MnF2 (space group P-1) | r²SCAN+U | site magnetic moment (max.) 4.30 μ_B | volume magnetization μ0M 0.98 T | FM stabilisation energy against the most favourable competing order -8.6 meV per magnetic atom; vs lab value: MnF2 (rutile, P42/mnm): ordered moment = 4.98 μB (for Mn, extrapolated to 0 K)
RhZn (space group Pm-3m) | r²SCAN+rVV10 | density 10.62 g cm⁻³ | cohesive energy Ec 4.19 eV/atom | total DOS at the Fermi energy 0.462 per eV per atom
K2SnBr6 (space group P2_1) | PBEsol | calculated band gap 1.7 eV
Na3Al3P4 (space group P-43m) | r²SCANh | calculated Eg (direct) 1.50 eV | density 2.20 g cm⁻³ | E_compound − E_competing phases 390 meV atom⁻¹
CrTaN2 (space group P6_3/mmc) | r2SCAN | ΔHf -1.1 eV/atom
Bi2HfO4Se (space group P4/mmm) | r²SCAN+rVV10 | magnetization M 0.0 μB per atom
Sc2TiMnC4 (space group Immm) | PBE | ΔHf -0.5 eV/atom
Rb4Fe10O17 (space group R3) | r2SCAN | magnetization M 0.0 μB per atom
ZnMn2O4 (space group I4_1/a) | r²SCAN+U | magnetization M 0.0 μB per atom
Be9B2C2 (space group P4/mmm) | r²SCAN+rVV10 | magnetization M 0.0 μB per atom
Zr6NiSb2 (space group P-62m) | r2SCAN | modulus of rigidity 66.6 GPa | modulus of elasticity in tension 169 GPa
Cd4SnBi7 (space group P2) | r2SCAN | density 8.52 g cm⁻³ | E_compound − E_competing phases 86 meV atom⁻¹ | cohesive energy Ec 1.87 eV/atom | total DOS at the Fermi energy 0.44 per eV per atom